MgO (magnesia), substitutional Ti impurity at the Mg site complexed with a substitutional N impurity at the O site, charge -1, spin 1, about C2 symmetry, nucleus: Ti with 1 N at 2.08 Å and 5 O at 2.19 to 2.20 Å, part of the defect and with the most spin by HSE06 (remark: not checked against measurements) → ⁴⁷Ti quadrupolar coupling constant 34.4 MHz, η_EFG 0.35
InGaZnO4 (indium gallium zinc oxide) (space group P2/m), substitutional N impurity at the O site complexed with a substitutional Mg impurity at the Zn site, ordered-cation cell, O site, neighbours 2 Ga + 2 Zn, d_avg = 2.03 Å, M = 1 μB (q = +2), M = 0 μB (q = +1), metastable at q = +2 by HSE06 (remark: one charge is never the lowest (negative U); the pair isn't bound at some charges) → (+2/+1) CTL above the VBM 1.02 eV, (+2/+1) CTL below the CBM 2.00 eV
argutite (germanium oxide), substitutional Pt impurity at the Ge site, net magnetization 1 μB (q = +1), 0 μB (q = 0) by DD-r²SCAN → configuration coordinate displacement ΔQ for the +1/0 transition 0.86 amu^½ Å, largest single-atom relaxation between charge states +1 and 0 0.06 Å
gas-phase dissociation MgPhCl → MgPh + Cl by ωB97M-V//ωB97X-D3(BJ) (remark: not checked against measurements) → BDE at 0 K 4.90 eV
bare monoclinic HfO2(-111), C atom (in C9H17N2Zr; bonded to H, 2 C and Zr; one of 5 alike) of the adsorbed product of the step ZrCp(NMe2)3 → Zr(C5H5)(NMe2)2* + NMe2*, coverage 0.76 per nm² by HSE06 ΔSCF on r²SCAN+rVV10 geometries (remark: not checked against measurements; the product may have lower forms) → carbon 1s core-level binding-energy shift relative to carbon bonded to H, 2 carbon and Zr in gaseous cyclopentadienyltris(dimethylamino)zirconium 0.37 eV
GaAs (gallium(III) arsenide), substitutional Zr impurity at the Ga site, charge 0, spin 1/2, about D2 symmetry, nucleus: Zr with 4 As at 2.61 Å, part of the defect and with the most spin by PBEsol on HSE06 geometries → spin density integrated over the atom's Voronoi cell 0.619 electrons
hexagonal lanthanum(III) oxide, substitutional C impurity at the La site, net magnetization 0 μB (q = +1), 1 μB (q = 0) by HSE06 (remark: one charge is never the lowest (negative U); from an extrapolated curve; such barriers missed their lab check, and real ones can be far lower) → classical barrier for electron capture at charge state +1 (configuration-coordinate diagram) 0.08 eV, Marcus barrier for electron capture in charge state +1 0.08 eV
4H-carborundum, As at an interstitial site by HSE06 (remark: a lower state may be missing; the guest may have taken a host atom's site; this method missed its lab check on levels) → zero-phonon line energy E_ZPL for capture of an electron by the defect with charge +2 2.05 eV, reorganization energy for electron capture by the q = +2 defect 0.45 eV, average phonon energy for electron capture in charge state +2 118 meV, lower bound on the Huang–Rhys factor S for electron capture in charge state +2 3.8, classical electron capture barrier ΔEb (initial charge +2) 1.45 eV, emission peak energy for radiative electron capture in charge state +2 1.61 eV